HSE06 on r2SCAN geometries run on amorphous In-Ga-Zn-O (In:Ga:Zn = 1:4:1), In atom (bonded to 5 O; 3.83 Å from the defect) at an O vacancy holding one H (charge -1; as H on metal; the missing O was bonded to 3 Ga; nearest metals Ga at 1.7 Å, Ga at 1.7 Å, Ga at 1.7 Å, Ga at 3.5 Å and Ga at 3.7 Å) (remark: such values missed their lab check, which had only other elements; a learned potential made the glass; metals trap two of the electrons, and in HSE06 such forms are almost never as stable as charge +1) finished: ¹¹⁵In quadrupolar coupling constant C_Q = 185 MHz
DFT-r2SCAN run on amorphous In-Ga-Zn oxide (In:Ga:Zn = 2:1:2), In atom (bonded to 6 O; to 7 O without the defect; 3.52 Å from the defect) at interstitial H (charge -1; as H on metal; nearest metals Zn at 1.7 Å, Zn at 1.7 Å, In at 3.2 Å, In at 3.2 Å and Zn at 3.5 Å) (remark: such values missed their lab check, which had only other elements; a learned potential made the glass; usually not the lowest form at this charge) finished: ¹¹⁵In quadrupolar coupling constant C_Q = -194 MHz, quadrupolar asymmetry parameter ηQ = 0.48
LAK on r2SCAN geometries run on amorphous In-Ga-Zn-O (In:Ga:Zn = 4:1:1), In atom (bonded to 6 O; 3.83 Å from the defect) at an O vacancy (charge +2; the missing O was bonded to 3 In and 2 Zn; nearest metals In at 2.3 Å, Zn at 2.5 Å, In at 2.5 Å, Zn at 2.5 Å and In at 2.6 Å) (remark: such values missed their lab check, which had only other elements; a learned potential made the glass; includes a lasting rearrangement of the glass; the sign means little, as η is near 1) finished: ¹¹⁵In quadrupolar coupling constant C_Q = 151 MHz
LAK on r2SCAN geometries run on In-Zn-O in the amorphous phase (In:Zn at. ratio 5:1), In atom (bonded to 6 O; 3.73 Å from the defect) at interstitial H (charge -1; as H on metal; nearest metals In at 1.8 Å, In at 1.9 Å, In at 2.1 Å, Zn at 3.1 Å and In at 3.4 Å) (remark: such values missed their lab check, which had only other elements; a learned potential made the glass; the structure isn't a minimum in HSE06; usually not the lowest form at this charge; the sign means little, as η is near 1) finished: ¹¹⁵In quadrupolar coupling constant C_Q = 160 MHz
HSE06 on r2SCAN geometries run on amorphous In-Ga-Zn oxide (In:Ga:Zn = 3:2:1), In atom (bonded to 6 O; 2.57 Å from the defect) at interstitial H (charge +1; as a hydroxyl; nearest metals Zn at 2.4 Å, In at 2.6 Å, Zn at 2.8 Å, Ga at 3.2 Å and Ga at 3.4 Å) (remark: such values missed their lab check, which had only other elements; a learned potential made the glass) finished: ¹¹⁵In quadrupolar coupling constant C_Q = 127 MHz
LAK on r2SCAN geometries run on In-Zn-O in the amorphous phase (In:Zn at. ratio 2:1), In atom (bonded to 5 O; to 4 O without the defect; 2.71 Å from the defect) at interstitial H (charge -1; as a hydroxyl; nearest metals In at 2.4 Å, In at 2.5 Å, Zn at 2.6 Å, In at 2.7 Å and In at 2.8 Å) (remark: such values missed their lab check, which had only other elements; a learned potential made the glass; it may ionize in a larger cell; metals trap two of the electrons, and in HSE06 such forms are almost never as stable as charge +1; includes a lasting rearrangement of the glass) finished: ¹¹⁵In quadrupolar coupling constant C_Q = 194 MHz
LAK on r2SCAN geometries run on In-Ga-O in the amorphous phase (In:Ga at. ratio 1:2), In atom (bonded to 5 O; 3.76 Å from the defect) at an O vacancy holding one H (charge -1; as H on metal; the missing O was bonded to 3 In and 1 Ga; nearest metals Ga at 1.8 Å, In at 2.2 Å, In at 2.4 Å, In at 2.7 Å and Ga at 2.8 Å) (remark: such values missed their lab check, which had only other elements; a learned potential made the glass; metals trap two of the electrons, and in HSE06 such forms are almost never as stable as charge +1; includes a lasting rearrangement of the glass) finished: ¹¹⁵In quadrupolar coupling constant C_Q = -229 MHz
HSE06 on r2SCAN geometries run on amorphous In-Ga-Zn-O (In:Ga:Zn = 5:1:3), In atom (bonded to 5 O at 2.08 to 2.32 Å) (the lower in coupling of 2 such), pristine, quenched model 6 (remark: such values missed their lab check, which had only other elements; a learned potential made the glass) finished: ¹¹⁵In quadrupolar coupling constant C_Q = 243 MHz
LAK on r2SCAN geometries run on amorphous In-Ga-Zn-O (In:Ga:Zn = 2:1:1), In atom (bonded to 5 O; to 6 O without the defect; 3.51 Å from the defect) at an O vacancy holding one H (charge +1; as H on metal; the missing O was bonded to 3 In; nearest metals In at 1.9 Å, In at 2.1 Å, In at 2.3 Å, In at 3.1 Å and Ga at 3.3 Å) (remark: such values missed their lab check, which had only other elements; a learned potential made the glass; the sign means little, as η is near 1) finished: ¹¹⁵In quadrupolar coupling constant C_Q = 150 MHz
DFT-r2SCAN run on In-Ga-O in the amorphous phase (In:Ga at. ratio 3:1), In atom (bonded to 5 O at 2.07 to 2.19 Å), pristine, quenched model 7 (remark: such values missed their lab check, which had only other elements; a learned potential made the glass) finished: ¹¹⁵In quadrupolar coupling constant C_Q = 355 MHz, quadrupolar asymmetry parameter ηQ = 0.07
LAK on r2SCAN geometries run on In-Zn-O in the amorphous phase (In:Zn at. ratio 1:1), In atom (bonded to 6 O; 3.75 Å from the defect) at an O vacancy holding one H (charge +1; as H on metal; the missing O was bonded to 2 In and 2 Zn; nearest metals Zn at 1.9 Å, In at 2.1 Å, Zn at 2.6 Å, In at 3.0 Å and In at 3.6 Å) (remark: such values missed their lab check, which had only other elements; a learned potential made the glass) finished: ¹¹⁵In quadrupolar coupling constant C_Q = 148 MHz
DFT-r2SCAN run on In-Zn-O in the amorphous phase (In:Zn at. ratio 1:3), In atom (bonded to 4 O; to 5 O without the defect; 2.41 Å from the defect) at an O vacancy holding one H (charge +1; as H on metal; the missing O was bonded to 2 In and 2 Zn; nearest metals Zn at 1.9 Å, Zn at 2.2 Å, In at 2.4 Å, In at 2.4 Å and Zn at 3.1 Å) (remark: such values missed their lab check, which had only other elements; a learned potential made the glass) finished: ¹¹⁵In quadrupolar coupling constant C_Q = 188 MHz, quadrupolar asymmetry parameter ηQ = 0.61
LAK on r2SCAN geometries run on amorphous In-Ga-Zn-O (In:Ga:Zn = 1:1:4), In atom (bonded to 5 O; 3.76 Å from the defect) at an O vacancy with one H 3.4 Å away (charge -1; as H on metal; the missing O was bonded to 1 Ga and 2 Zn; the metals nearest to the vacant site are Zn at 1.6 Å, Zn at 1.7 Å, Zn at 2.1 Å, Zn at 2.2 Å and Zn at 3.3 Å) (remark: such values missed their lab check, which had only other elements; a learned potential made the glass; it may ionize in a larger cell; metals trap two of the electrons, and in HSE06 such forms are almost never as stable as charge +1; includes a lasting rearrangement of the glass; the sign means little, as η is near 1) finished: ¹¹⁵In quadrupolar coupling constant C_Q = -115 MHz
LAK on r2SCAN geometries run on amorphous InGaZnO4 (cooled at 3 K/ps), In atom (bonded to 4 O and 1 H; to 5 O without the defect; 2.02 Å from the defect) at an O vacancy holding two H (charge +2; as one H on metal and a hydroxyl; the missing O was bonded to 2 In and 2 Zn; nearest metals In at 2.1 Å, In at 2.1 Å, Zn at 2.2 Å, Zn at 2.5 Å and Ga at 3.4 Å) (remark: such values missed their lab check, which had only other elements; a learned potential made the glass) finished: ¹¹⁵In quadrupolar coupling constant C_Q = -259 MHz
LAK on r2SCAN geometries run on amorphous In-Ga-Zn-O (In:Ga:Zn = 4:2:3), In atom (bonded to 5 O; 4.00 Å from the defect) at an O vacancy (charge +2; the missing O was bonded to 1 In, 1 Ga and 1 Zn; nearest metals In at 2.3 Å, Zn at 2.7 Å, Zn at 2.7 Å, Ga at 3.2 Å and Ga at 3.4 Å) (remark: such values missed their lab check, which had only other elements; a learned potential made the glass; includes a lasting rearrangement of the glass) finished: ¹¹⁵In quadrupolar coupling constant C_Q = 194 MHz
LAK on r2SCAN geometries run on In-Ga-O in the amorphous phase (In:Ga at. ratio 2:1), In atom (bonded to 6 O; 2.82 Å from the defect) at interstitial H (charge -1; as a hydroxyl; nearest metals Ga at 2.6 Å, In at 2.7 Å, In at 2.7 Å, In at 2.8 Å and Ga at 3.0 Å) (remark: such values missed their lab check, which had only other elements; a learned potential made the glass; it may ionize in a larger cell; metals trap two of the electrons, and in HSE06 such forms are almost never as stable as charge +1) finished: ¹¹⁵In quadrupolar coupling constant C_Q = 139 MHz